First-principles data

## N$_{2}$H$_{4}$ on the cymene-covered Ru(10$\bar{1}$5) surface (0.6 cymene nm⁻²), 1.69 nm² cell, cymene: p-cymene
r2SCAN+rVV10//rev-vdW-DF2 results
remark: the same calculation in rev-vdW-DF2 missed its lab check on clean surfaces; the search may have missed a lower arrangement of the layer
energy of adsorption (negative = exothermic): -2.05 eV

## Ir(hfac)(CO)2 adsorbed on Ir(211) precovered with 1.1 hfac per nm², 1.82 nm² cell, hfac: hexafluoroacetylacetonate
optB88-vdW//rev-vdW-DF2 results
remark: the same calculation in rev-vdW-DF2 missed its lab check on clean surfaces
energy of adsorption (negative = exothermic): -3.99 eV